DFT results

| Compound | Space group | Case | Theory | Remark | Result |
|---|---|---|---|---|---|
| gaseous SbMe2 | - | name: dimethylantimony | binary-encounter-Bethe (BEB) theory on Hartree-Fock orbitals with an ωB97M-V threshold | not checked against measurements | electron-impact ionization rate constant (Maxwellian EEDF, T$_{e}$ = 2 eV) 8.3e-16 m³/s; electron-impact ionization rate constant (Maxwellian EEDF, T$_{e}$ = 3 eV) 4.7e-15 m³/s; electron-impact ionization rate constant (Maxwellian EEDF, T$_{e}$ = 5 eV) 2.3e-14 m³/s; electron-impact ionization rate constant (Maxwellian EEDF, T$_{e}$ = 10 eV) 9.5e-14 m³/s |
| cubic YMgCu$_{4}$ | F-43m, #216 | (110) top surface, current along [1-10], single crystal with fully diffuse surfaces | r2SCAN + a Boltzmann size-effect model | not checked against measurements; its bulk resistivity comes from a calculation that missed its lab check | ρ$_{film}$ (5 nm, 295 K) 30.6 micro-ohm cm; ρ$_{film}$ (10 nm, 295 K) 21.6 micro-ohm cm; ρ$_{film}$ (20 nm, 295 K) 17.1 micro-ohm cm |
| amorphous In-Zn oxide (In:Zn = 1:1) | - | O atom (neighbours Zn at 1.97 Å (which has 4 O), In at 2.17 Å (6 O), In at 2.17 Å (6 O), In at 2.22 Å (5 O)), defect-free, quenched sample 3 | LAK ΔSCF on r2SCAN geometries | not checked against measurements; a learned potential made the glass | oxygen 1s core-level binding energy minus its mean value in the film without defects -0.05 eV |
| YMo6Se8 | R-3 | - | r2SCAN | - | hexagonal lattice constant a 9.518 angstrom; lattice parameter c (hexagonal setting) 11.822 angstrom |
| amorphous SiO$_{2}$ with 4.1 OH/nm² | - | reaction [C2H3O2]* + Hf(MeCp)2Me(OMe) → Me* + [C2H3O2]Hf(MeCp)2(OMe) (Hf(MeCp)2Me(OMe) = methoxo(methyl)bis(methylcyclopentadienyl)hafnium) at a full inhibitor layer of acetic acid (bound by AcOH + OH* → C2H3O2* + H2O; 3.4 per nm²), 1.45 nm² cell | rev-vdW-DF2//r2SCAN+rVV10 | not checked against measurements; one patch of a glass that a learned potential made; the slab has a lower form | ΔE$_{r}$ for forming the adsorbed products from the non-interacting reactants -1.47 eV |
| an adlayer of CH3CH(CH3)O on Al-terminated γ-TiAl(110) | - | 1.37 nm² cell | RPBE//rev-vdW-DF2 | not checked against measurements; the surface itself rearranges | integral formation energy per adsorbate at 5.1 nm⁻² coverage, vs. CH$_{4}$(g), H$_{2}$O(g) and H$_{2}$(g) 2.57 eV; integral formation energy per adsorbate at 5.8 nm⁻² coverage, vs. CH$_{4}$(g), H$_{2}$O(g) and H$_{2}$(g) 2.87 eV |
| amorphous In-Ga-Zn-O (In:Ga:Zn = 2:1:2) | - | O atom (neighbours Zn at 1.88 Å (which has 3 O), Zn at 1.94 Å (4 O), In at 2.03 Å (6 O); 3.02 Å from the defect) at an O vacancy (charge 0; the missing O was bonded to 1 In and 3 Zn; nearest metals Zn at 1.5 Å, Zn at 1.6 Å, In at 2.0 Å, Zn at 3.1 Å and Ga at 3.6 Å), 1 eV broadening, energy scale calibrated to ZnO's measured peak | LAK with a full core hole on r2SCAN geometries | not checked against measurements; a learned potential made the glass | O K-edge absorption cross section at the 1st of 4 peaks 0.91 Mb; oxygen K-edge photoabsorption cross section at peak 2 of 4 0.73 Mb; maximum cross-section of the 3rd of 4 peaks in the O K-edge absorption spectrum 0.63 Mb; σ$_{peak}$ (O K-edge, peak 4 of 4) 0.37 Mb |
| β-Si3N4 | P63/m | interstitial H, net spin 0 μB at charge +1 and 1 μB at charge 0, in a metastable form at charge +1 | HSE06 | a lower electronic state was found; one charge is never the lowest (negative U); the carrier changes its orbital on the way; one vibration describes it poorly; such barriers missed their lab check, and real ones can be far lower | classical hole trapping barrier from configuration-coordinate potential energy curves, defect charge 0 before capture 0.15 eV |
| isolated neutral Ti–Br atom pair | - | lowest electronic state found, spin-unrestricted | scalar-relativistic CCSD(T) | unlike r2SCAN's | 2M_S at R = 1.2 Å 3; 2M_S at R = 2 Å 1 |
| IrF$_{6}$(g) + 3/2 N$_{2}$H$_{4}$(g) → Ir(s) + 3/2 N$_{2}$(g) + 6 HF(g) | - | - | rev-vdW-DF2 | this method missed its lab check, putting depositions too far uphill | electronic contribution to the reaction energy -6.31 eV; free energy of reaction, ΔG$_{r}$, at 200 °C and a partial pressure of 1 bar for each gas -10.02 eV; free energy of reaction, ΔG$_{r}$, at 300 °C and a partial pressure of 1 bar for each gas -10.71 eV; free energy of reaction, ΔG$_{r}$, at 400 °C and a partial pressure of 1 bar for each gas -11.42 eV |
| bare CoSi2(111), ending in a Si-Co-Si trilayer | - | Cl atom (in Cl3Ge; bonded to Ge; one of 2 alike) of reacted GeCl4 (split into Cl3Ge (on Co and Si) and Cl (on Co and Si)), coverage 0.91 per nm² | r2SCAN+rVV10 | other products may be lower | Cl–Ge bond length 2.16 angstrom; height z (z = 0 at the top heavy atom of the adsorbate-free surface) 3.1 angstrom |
| Si adatom layer on the (0001) face of cobalt | - | 0.85 nm² cell | rev-vdW-DF2 | - | work function at a coverage of 18.8 per nm² 4.66 eV; mean atoms-in-molecules (Bader) net charge per adsorbate at 18.8 per square nanometre 0.12 e |
| amorphous HfO$_{2}$ with 6.7 OH/nm² | - | reaction [C4H9S]* + Hf(NMe2)4 → NMe2* + [C4H9S]Hf(NMe2)3 (Hf(NMe2)4 = tetrakis(dimethylamido)hafnium) at a full inhibitor layer of butanethiol (bound by BuSH + OH* → C4H9S* + H2O; 3.3 per nm²), less one molecule per cell,, 1.19 nm² cell | optB88-vdW//r2SCAN+rVV10 | not checked against measurements; from a constrained structure, not a true saddle; one patch of a glass that a learned potential made; the products lie above the transition state; the top may be a constrained point on the way into the layer | TS energy relative to separated reactants -0.53 eV |
| O interstitial defect in a low-density amorphous InGaZnO$_{4}$ network (5.24 g cm⁻³) | - | at a site where it rests at charge 0 as a peroxide ion, with O bonded to In at 2.14 Å, In at 2.15 Å, and O bonded to Zn at 2.04 Å, In at 2.28 Å, Fermi level at the conduction band minimum, against ½O2 | HSE06 (relaxed in HSE06) | a learned potential made the glass; not checked against measurements, and a related check on crystals missed; one site in one model; includes a lasting rearrangement of the glass | defect formation energy, q = -2 -1.53 eV |
| clean ZrSi(001) surface (CrB-type structure) | - | primitive surface cell | PBEsol + Boltzmann transport | the same calculation in r2SCAN missed its lab check on pure metals | 1 − p, with p the Fuchs specularity parameter (0 for specular reflection) 0.336; current-direction-averaged slope of film resistivity versus inverse thickness per surface, thick-film limit 17.04 μΩ cm nm; surface-scattering contribution to the resistivity–thickness product per surface, thick-film limit, current along [100] 24.47 μΩ cm nm; surface-scattering contribution to the resistivity–thickness product per surface, thick-film limit, current along [010] 9.57 μΩ cm nm; drift-momentum loss fraction 1 − p on electron scattering, as calculated before relaxation (specular = 0) 0.238; fully diffuse value of one surface's contribution to (ρ − ρ$_{0}$)d in a thick film 50.67 μΩ cm nm |
| amorphous In-Ga-Zn-O (In:Ga:Zn = 1:1:2) | - | O atom (bonded to 1 In and 3 Zn; 3.91 Å from the defect) at interstitial H (charge -1; as H on metal; nearest metals Ga at 1.6 Å, Zn at 2.1 Å, Ga at 2.6 Å, Zn at 2.7 Å and Ga at 3.1 Å) | HSE06 on r2SCAN geometries | such values missed their lab check; a learned potential made the glass; usually not the lowest form at this charge | oxygen-17 quadrupolar coupling C_Q 2.41 MHz |